Computed values

r²SCAN + spin-orbit coupling predicts that LiAg$_{3}$Pt$_{2}$O$_{6}$ (C2/m, No. 12) has a valence-band spin splitting of 0.00 meV, a linear-in-k valence-band spin-splitting parameter of 0.00 eV Å, a SOC-induced conduction-band spin splitting of 0.00 meV and a conduction-band spin-splitting constant α of 0.00 eV Å.

r²SCAN predicts that Ni$_{4}$Al$_{3}$Ge (R3, No. 146) has a ρλ along the worst axis of 18.0 ×10⁻¹⁶ Ω m².